At the r2SCAN+rVV10 level, Cr on W's site beside a vacancy of Se in free-standing monolayer 2H-WSe2 (remark: not checked against measurements) shows a formation energy when neutral (from bcc Cr, bcc W and solid Se) of 3.37 eV.
At the HSE06 level, Re on S's site in free-standing monolayer 2H-MoS2 (remark: a hybrid suits the metal reservoir poorly; a lower bound, as the guest's own compounds aren't counted; not checked against measurements) shows a defect formation energy in the neutral charge state, Mo-rich limit, hcp Re reference of 4.38 eV and a defect formation energy in the neutral charge state, S-rich limit, hcp Re reference of 5.84 eV.
According to rev-vdW-DF2, a vacancy of S beside a vacancy of S across the layer in free-standing monolayer 2H-WS2 (remark: not checked against measurements) has a neutral defect formation energy (α-sulfur reference) of 5.67 eV, an E^f(q = 0) at the W-rich limit of 3.18 eV and an E^f(q = 0) at the S-rich limit of 5.67 eV.
According to r2SCAN+rVV10, Re on B's site in free-standing monolayer h-BN (remark: depends on the cell's size; not checked against measurements) has a formation energy when neutral (from hcp Re and α-B) of 8.90 eV.
According to r2SCAN+rVV10, isolated titanium adatom on an unsupported 2H-MoSe2 monolayer (remark: not checked against measurements) has a formation enthalpy of the neutral defect relative to hcp Ti of 1.95 eV.